First-principles data

[DFT-PBEsol] Ga3Al2AsSb4 (Imm2), +1.5% strain applied along the [010] axis: frequency of the lowest Γ-point optical mode (negative values denote imaginary frequencies) = 44.82 cm⁻¹